GaTaC2 in P63mc, #186 was studied in GW (G0W0 from PBE), where its calculated smallest direct gap equals 1.470 eV.
Within DFT-r2SCAN, anatase titania ((001) biaxial strain, ε = +2%) is found to have an energy relative to the unstrained cell of 8.859 meV/atom and a mean in-plane stress, positive in tension of 6.415 GPa.
GaAl6N7 in R3m, #160 was studied in r2SCAN+D3(BJ), where its mean electron effective mass equals 0.38 electron masses.
Within HSE06@PBE, SnGe3SSe3 in Pm, #6 is found to have a calculated smallest direct gap of 1.392 eV.